{"formula": "NaLiSe", "sg": "#62", "xc": "DFT-r2SCAN", "formation energy from the elements [eV atom⁻¹]": -1.36}
{"formula": "TmAgSi", "sg": "#189", "xc": "DFT-r2SCAN", "remark": "4f levels left out", "theoretical bandgap [eV]": 0.00}
{"formula": "K3AcBr6", "sg": "#12", "xc": "r²SCAN0", "theoretical bandgap [eV]": 6.46}
{"formula": "MnGeO4", "sg": "I41md", "case": "start: HSE06", "xc": "DFT (HSE06)", "E_g (HSE06 starting point for G₀W₀) [eV]": 2.49}
{"formula": "molybdomenite (PbSeO3)", "xc": "DFT-r2SCAN", "net magnetization [μB/atom]": 0.00}
{"formula": "NaMnCl3", "sg": "#62", "experiment": "NaMnCl3 (ilmenite type, R-3): density 2.62 g/cm³ (293 K, immersion in toluene)", "xc": "r²SCAN+U", "ρ [g/cm3]": 2.77, "energy relative to competing phases [meV per atom]": 13}
{"formula": "LaNi2PtB", "sg": "#74", "xc": "DFT-r2SCAN", "formation energy from the elements [eV atom⁻¹]": -0.67}
{"formula": "KFeF4", "sg": "Cmc21", "xc": "DFT-PBE", "maximum local magnetic moment [Bohr magnetons]": 3.79, "magnetization [T]": 0.00, "min(E_non-FM) − E_FM [meV per magnetic atom]": -146}
{"formula": "Th5Sn3B", "sg": "P63/mcm", "xc": "DFT-r2SCAN", "volume per atom [Å³/atom]": 28.3}
{"formula": "LuCuBeS3", "sg": "#36", "xc": "DFT-r2SCAN", "volume per atom [Å³/atom]": 18.6}
{"formula": "CsCa2InBr6", "sg": "#146", "xc": "DFT-HSE06", "theoretical smallest direct gap [eV]": 4.43}
{"formula": "Mo2SiS", "sg": "#187", "xc": "DFT-PBE", "incompressibility [GPa]": 202}
{"formula": "CsRhSn2S6", "sg": "C2/m", "xc": "DFT-PBE", "ρ [g/cm3]": 3.65, "cohesive energy [eV atom⁻¹]": 3.81}
{"formula": "K2CoH7", "sg": "#44", "xc": "DFT-PBEsol", "volume per atom [Å³/atom]": 12.9}
{"formula": "LiGaI3", "sg": "#193", "xc": "r²SCAN+rVV10", "net magnetization [μB/atom]": 0.00}
{"formula": "ZnGa4TcTe8", "sg": "#81", "case": "double counting: following, kelvin: 600", "xc": "PBEsol+DMFT at 600 K", "magnetic-ion contribution to the states at the poorer edge of that gap [%]": 33}
{"formula": "TiCo3Si2", "sg": "#191", "xc": "DFT-PBE", "ρ [g/cm3]": 6.32, "energy relative to competing phases [meV per atom]": 123, "cohesive energy [eV atom⁻¹]": 5.43, "N(E_F) [per eV per atom]": 0.81}
{"formula": "Cs3NaPb8O18", "sg": "P2/m", "xc": "r²SCAN+rVV10", "ρ [g/cm3]": 6.71, "energy relative to competing phases [meV per atom]": 53, "cohesive energy [eV atom⁻¹]": 3.82}
{"formula": "Fe(OH)F", "sg": "#164", "xc": "r²SCAN+rVV10", "net magnetization [μB/atom]": 1.00}
{"formula": "GdScIr4", "sg": "#216", "xc": "DFT-PBEsol", "isochoric thermal pressure coefficient γ_V at room temperature calculated with PBEsol [MPa/K]": 5.15}
{"formula": "Li2BeCo2F8", "sg": "#24", "xc": "r²SCAN+U", "volume per atom [Å³/atom]": 11.4}
{"formula": "Ti4Au4N3", "sg": "#166", "xc": "DFT-r2SCAN", "incompressibility [GPa]": 192}
{"formula": "ErHTe", "sg": "#194", "xc": "DFT-PBE", "formation energy from the elements [eV atom⁻¹]": -1.07}
{"formula": "CuMg4O5", "sg": "#12", "xc": "r²SCAN+rVV10", "formation energy from the elements [eV atom⁻¹]": -2.55}
{"formula": "Ti2SiP", "sg": "#11", "xc": "DFT-r2SCAN", "volume per atom [Å³/atom]": 15.2}
{"formula": "NaHfI5", "sg": "#65", "xc": "DFT-r2SCAN", "theoretical smallest direct gap [eV]": 1.87}
{"formula": "anti-Ruddlesden-Popper Ca4Sb2O", "sg": "I4/mmm", "xc": "DFT-HSE06", "theoretical bandgap [eV]": 1.56}
{"formula": "ThCBr", "sg": "#12", "xc": "r²SCAN+rVV10", "ρ [g/cm3]": 7.66, "energy relative to competing phases [meV per atom]": -86, "cohesive energy [eV atom⁻¹]": 6.44, "N(E_F) [per eV per atom]": 0.38}
{"formula": "Li2MgGe", "sg": "Fm-3m", "xc": "DFT-r2SCAN", "volume per atom [Å³/atom]": 15.6}
{"formula": "LiGaSi", "sg": "#186", "xc": "DFT-r2SCAN", "ρ [g/cm3]": 3.59, "cohesive energy [eV atom⁻¹]": 3.27, "N(E_F) [per eV per atom]": 0.02}
{"formula": "Al2V3Mo7O18", "sg": "#1", "xc": "DFT-r2SCAN", "ρ [g/cm3]": 6.29, "energy relative to competing phases [meV per atom]": 74, "cohesive energy [eV atom⁻¹]": 5.97, "N(E_F) [per eV per atom]": 0.13}
{"formula": "Cs2PdO2", "sg": "#63", "xc": "DFT-PBE", "ρ [g/cm3]": 5.24, "energy relative to competing phases [meV per atom]": 41, "cohesive energy [eV atom⁻¹]": 3.19}